Simulation summary

At the r2SCAN+U+rVV10 level, ferberite (FeWO4) in P2/c shows a total magnetic moment per atom of 0.00 μ_B/atom.
According to r2SCAN, La₂GeCl₂ in P-3m1 has a total magnetic moment per atom of 0.00 μ_B/atom.